DFT results

* lutetium rhodium hydride (LuRhH$_{6}$) (R$\bar{3}$m, no. 166): DFT (PBEsol) (remark: without LO-TO splitting) top optical phonon 2016 cm⁻¹